Computed values

| Compound | System | Theory | Remark | IAO atomic charge of silicon in the electronic ground state [e] |
|---|---|---|---|---|
| SiO2 on Si(001) (model 3) | Si atom (bonded to 2 O at 1.63 to 1.64 Å and 2 Si at 2.28 to 2.33 Å; 1.8 Å from the defect's centre; 0.8 Å into the Si from the interface) at a regular Si-Si bond with added H (charge +1; 1.1 Å into the Si from the interface) in a stack | HSE06 | one small model of the interface; the named bond stays whole, and another breaks | 1.06 |